First-principles data

According to PET-OMAD-S+D3(BJ) (machine-learned potential), Cs2PbSnI6 (Pmc21) (remark: without LO-TO splitting) has a highest Γ-point phonon frequency of 135 1/cm.
At the DFT (PBE) level, Al4Ga3BN8 (Pm) shows an average volume per atom of 10.5 Å^3/atom.
At the HSE06@PBE level, MgSiSb2 (Pna21) shows a computed electronic band gap of 1.25 eV.
At the DFT (PBE) level, Zr5C2N3 (#166) shows a near-Fermi-level density of states (DOS, window half-width ≈ 0.2 eV) of 0.256 states/eV per atom.